r2SCAN+rVV10 predicts that the band of the antisymmetric deformation of CH3 bonded to O (2 modes per cell) at the reacting site after the step O-H* + SiMe3(OMe) → O-SiMe2(OMe)* + CH4 on amorphous SiO2 with 4.1 OH per nm² (1.5 nm² cell) (remark: such values missed their lab check in r2SCAN+rVV10; one small patch, and a learned potential made the glass; the product may have lower forms) has a harmonic wavenumber (intensity-weighted mean) of 1487 cm-1 and a harmonic wavenumber with D in place of H of 1072 cm-1.